First-principles data

* Be5Au (F-43m), Si substituting for Be (6-fold site), 20% Si: WC electronic DOS in a window of about ±0.4 eV centered on the Fermi energy 0.259 states/eV per atom
* altaite (lead monotelluride), (0 0 1) surface, 9.7 Å thick film: DFT-r2SCAN CBM depth below vacuum 3.56 eV [observed: PbTe (Fm-3m): electron affinity = 4.6 eV]
* trigonal ordered Ga0.5Al0.5As (P3m1), (11-20) surface, 4.0 Å thick film: DFT-PBE computed smallest valence-to-conduction band gap at the same k-point 1.911 eV
* trigonal Hf2ZrSe3Te3 (P3m1), neutral tellurium vacancy (site 3 of 3), 36-atom supercell, elemental reference states: DFT-r2SCAN (remark: doubtful: it includes the strain energy of another functional's geometry) E_form 3.08 eV
* monoclinic Mo3GeSi5 (Cm): DFT-PBEsol D_calc 6.814 g/cm³, avg. NN distance rNN 2.594 Å, a-axis length 8.515 Å, b lattice parameter 3.211 Å, unit-cell edge length c 9.641 Å, angle between the a and c axes of the conventional cell 112.2 deg
* TiIrSi2 (P21/m): DFT (LDA) (remark: doubtful: it includes the strain energy of another functional's geometry) formation energy -0.69 eV per atom
* trigonal Ti2MnFe9N3 (P-3m1): DFT (LDA) electronic DOS in a window of about ±0.4 eV centered on the Fermi energy 1.002 states/eV per atom, spin polarization around the Fermi energy 25.00 %, maximum site-projected spin moment 3.519 μB
* monoclinic ordered Sb2Te1.5Se1.5 (Cm), (0 1 0) surface, 4.1 Å thick film: DFT (LDA) avg. NN distance rNN 2.631 Å, z_max − z_min of the slab's atomic positions 3.779 Å, closest atom–atom distance 2.525 Å